Simulation summary

formula & symmetry & case & functional & result \\
\hline
WK$_2$O$_2$F$_4$ & C2/m & - & r2SCAN+D3(BJ) & lowest optical phonon at the zone centre (negative if imaginary) 45.65 cm⁻¹; mean electronic relative permittivity 2.545; long-wavelength refractive index (mean over directions) 1.595 \\
BaV2As2O11 & R-3m & on the lattice of BaTa2As2O11 & r2SCAN & lowest optical phonon at the zone centre (negative if imaginary) -580.3 cm⁻¹ \\
AuNbTiTa & P4mm & with the lattice vectors of HfTiNbAu & PBEsol & lowest optical phonon at the zone centre (negative if imaginary) 89.12 cm⁻¹ \\
Ga$_2$S$_2$Te & I4$_1$md & under uniaxial strain of -3% in the [100] direction & PBEsol & lowest optical phonon at the zone centre (negative if imaginary) 48.01 cm⁻¹; mean electronic relative permittivity 6.955; long-wavelength refractive index (mean over directions) 2.637 \\
LiZnN & F-43m & -0.5% uniaxial strain along [111] & PBEsol & lowest optical phonon at the zone centre (negative if imaginary) 339.6 cm⁻¹; mean lattice thermal conductivity at 300 K 15.43 W/(m K); lattice thermal conductivity across the c axis at 300 K 15.20 W/(m K); lattice thermal conductivity along the c axis at 300 K 15.89 W/(m K); mean lattice thermal conductivity at 300 K with a single isotope of each element 18.31 W/(m K) \\
Nb$_2$TaTiN$_4$ & P4mm & - & PET-OMat-S (machine-learned potential) & lowest optical phonon at the zone centre (negative if imaginary) 80.85 cm⁻¹ \\
AlAg$_4$Sc & F$\bar{4}$3m & - & HSE06 & lowest optical phonon at the zone centre (negative if imaginary) -43.91 cm⁻¹ \\
BiSc$_4$Sb$_3$Te$_4$ & I4mm & with the lattice vectors of Sc$_4$BiSb$_3$Se$_4$ & r2SCAN & lowest optical phonon at the zone centre (negative if imaginary) 52.37 cm⁻¹ \\
Co$_2$N & Pnnm & [001], [100] shear strain component = +5.4% & vdW-DF-C09 & lowest optical phonon at the zone centre (negative if imaginary) 106.7 cm⁻¹ \\
CaBa$_4$Te$_5$ & I4/mmm & - & r2SCAN & lowest optical phonon at the zone centre (negative if imaginary) 26.99 cm⁻¹; mean electronic relative permittivity 5.431; long-wavelength refractive index (mean over directions) 2.330 \\
NiTi & P4/nmm & - & HSE06 & lowest optical phonon at the zone centre (negative if imaginary) 152.6 cm⁻¹ \\
scheelite ZrGeO$_4$ & - & ε$_{biax}$ = +4.5% in the (001) plane & r2SCAN & lowest optical phonon at the zone centre (negative if imaginary) 169.8 cm⁻¹; mean electronic relative permittivity 4.687; long-wavelength refractive index (mean over directions) 2.165; birefringence (extraordinary less ordinary index) -0.063 \\
CoFe$_2$ & Cmmm & - & r2SCAN & lowest optical phonon at the zone centre (negative if imaginary) 154.4 cm⁻¹ \\
In$_3$AlP$_4$ & P$\bar{4}$3m & under uniaxial strain of -3% in the [111] direction & PBEsol & lowest optical phonon at the zone centre (negative if imaginary) 61.78 cm⁻¹ \\
CuAg$_2$SbTe$_4$ & I$\bar{4}$2m & under uniaxial strain of -1% in the [100] direction & PET-OMAD-S (machine-learned potential) & lowest optical phonon at the zone centre (negative if imaginary) 27.06 cm⁻¹ \\
Ag$_2$CuPd$_3$O$_6$ & P2/m & with the lattice vectors of Pd$_3$Ag$_2$AuO$_6$ & PBEsol & lowest optical phonon at the zone centre (negative if imaginary) 77.93 cm⁻¹ \\
InLiTe$_2$ & P$\bar{3}$m1 & under uniaxial strain of +0.75% in the [11$\bar{2}$0] direction & PBEsol & lowest optical phonon at the zone centre (negative if imaginary) 85.96 cm⁻¹ \\
GaFrO$_2$ & I$\bar{4}$2d & ε$_{biax}$ = -2.4% in the (001) plane & PBEsol & lowest optical phonon at the zone centre (negative if imaginary) 40.16 cm⁻¹; mean electronic relative permittivity 3.910; long-wavelength refractive index (mean over directions) 1.977; birefringence (extraordinary less ordinary index) -0.010 \\
BiInO$_4$ & Cmmm & - & vdW-DF3-opt1 & lowest optical phonon at the zone centre (negative if imaginary) 17.97 cm⁻¹ \\
VW$_2$Si$_2$Ge & Cmmm & - & PET-MAD-S 1.6 (machine-learned potential) & lowest optical phonon at the zone centre (negative if imaginary) -138.8 cm⁻¹ \\
MgLi$_2$I$_4$ & C2/m & - & LC-ωPBE & lowest optical phonon at the zone centre (negative if imaginary) 33.57 cm⁻¹ \\
GaGe5 & P-6m2 & - & PBEsol & lowest optical phonon at the zone centre (negative if imaginary) -33.85 cm⁻¹ \\
LaNaO$_2$ & R3m & - & PET-MAD-S 1.6 (machine-learned potential) & lowest optical phonon at the zone centre (negative if imaginary) 28.93 cm⁻¹ \\
NiTiZr & P4/nmm & with the lattice vectors of ZrTiPd & HSE06 & lowest optical phonon at the zone centre (negative if imaginary) 42.50 cm⁻¹ \\
ZnIn4P4Se & R3m & - & r2SCAN & lowest optical phonon at the zone centre (negative if imaginary) 37.47 cm⁻¹ \\
PtTe5 & P2/m & +3.38% shear strain between [010] and [100] & r2SCAN & lowest optical phonon at the zone centre (negative if imaginary) 36.86 cm⁻¹ \\
Al$_3$PSb$_2$ & I$\bar{4}$m2 & under an applied pressure of 6 GPa & r2SCAN & lowest optical phonon at the zone centre (negative if imaginary) 54.69 cm⁻¹ \\
TiRh2 & Cmmm & - & r2SCAN & lowest optical phonon at the zone centre (negative if imaginary) 97.71 cm⁻¹ \\
VSb2 & I4/mcm & -2% biaxial strain in the (110) plane & PBEsol & lowest optical phonon at the zone centre (negative if imaginary) 110.4 cm⁻¹ \\
NiPt$_3$Fe$_2$ & C2/m & - & EAM (force field) & lowest optical phonon at the zone centre (negative if imaginary) 72.89 cm⁻¹ \\
Ba$_4$PoTe$_3$ & Pm$\bar{3}$m & ε$_{biax}$ = +2.4% in the (001) plane & PBEsol & lowest optical phonon at the zone centre (negative if imaginary) 35.92 cm⁻¹; mean electronic relative permittivity 6.277; long-wavelength refractive index (mean over directions) 2.505 \\
LiNa$_3$O$_2$ & P$\bar{4}$m2 & - & SevenNet-l3i5+D3(BJ) (machine-learned potential) & lowest optical phonon at the zone centre (negative if imaginary) 59.29 cm⁻¹ \\